Computed values

formula	space group	functional	average hole effective mass [m_0]	lab value
ordered Ge0.25Si0.75O2	P3_221	r2SCAN, averaged at 300 K, over all directions	11.58	-
ZnTe	-	r2SCAN, averaged at 300 K, over all directions	0.51	hole mass = 0.6 m_e (300 K)
MgAs2O6	P-31m	r2SCAN, averaged at 300 K, over all directions	3.76	-
Mg2Ge3O8	P4332	r2SCAN, without spin-orbit coupling, averaged at 300 K, over all directions	22.42	-
GeAs2S6	R3	r2SCAN+rVV10, without spin-orbit coupling, averaged at 300 K, over all directions	1.93	-
SnSr2O4	P4_2/ncm	r2SCAN, averaged at 300 K, over all directions	4.98	-
In2ScCl5	Pnma	r2SCAN+rVV10, averaged at 300 K	2.50	-
Li2HgSnTe4	I-42m	r2SCAN+rVV10, averaged at 300 K	0.60	-
SnO2	P-3m1	r2SCAN+rVV10, averaged at 300 K	3.09	-
MgBi4O9	P2/c	r2SCAN, averaged at 300 K, over all directions	2.67	-
Sn3Zn2O8	P4_332	r2SCAN, without spin-orbit coupling, averaged at 300 K, over all directions	5.66	-
rocksaline MoMgN2	-	r2SCAN, without spin-orbit coupling, averaged at 300 K, over all directions	0.45	-
In4CdP4S	R3m	r2SCAN+rVV10, without spin-orbit coupling, averaged at 300 K, over all directions	0.70	-
In3AlAs4	P-43m	r2SCAN+rVV10, without spin-orbit coupling, averaged at 300 K, over all directions	0.51	-
corundum-type Lu2S3	-	r2SCAN, averaged at 300 K, over all directions	1.03	-
TiZnF6	R-3	r2SCAN+U+rVV10, without spin-orbit coupling, averaged at 300 K, over all directions	4.09	-
Rb2AlH2F3	Cmmm	r2SCAN, averaged at 300 K, over all directions	3.24	-
Te2O5	P2_1	r2SCAN+rVV10, averaged at 300 K	3.62	-
LuAM (Al2Lu4O9)	-	r2SCAN, averaged at 300 K, over all directions	10.80	-
InLa3Te6	P2_12_12	r2SCAN+rVV10, averaged at 300 K	0.89	-
cubic AgCs2SbCl6	-	r2SCAN+rVV10, averaged at 300 K	0.42	-
bixbyite In2O3	Ia-3	r2SCAN, averaged at 300 K, over all directions	5.52	-
hexagonal GaYO3	P6_3cm	r2SCAN, averaged at 300 K, over all directions	3.83	-
Sn2MgO5	Cmcm	r2SCAN, averaged at 300 K, over all directions	1.94	-
In5Y3O12	Ia-3d	r2SCAN, averaged at 300 K, over all directions	4.84	-
CaSnO3	Pnma	r2SCAN, averaged at 300 K, over all directions	3.88	-
BeCs2O2	P2_1/c	r2SCAN, averaged at 300 K, over all directions	8.11	-